Calculated properties

ordered ScClI₁.₅Br₀.₅ [P1, #1] / rVV10 / bulk elastic modulus 14 GPa